Calculated properties

In7NAs3P3 [No. 160] by MACE-MPA-0 (machine-learned potential) → B_0 64 GPa
ordered In0.6Al0.4P [No. 160] by PET-OMat-S (machine-learned potential) → B_0 67 GPa
AgRbCsSb [No. 11] by MACE-MPA-0 (machine-learned potential) → B_0 15 GPa
Ni2CuTi5 [No. 131] by MACE-MPA-0 (machine-learned potential) → B_0 127 GPa